Task: estimate the GGA-PBEsol result for the (1 0 0) facet of TaMg₂N₃ [Cmc2₁] (d_slab = 10.1 Å).
Answer: valence band maximum below the vacuum level 4.79 eV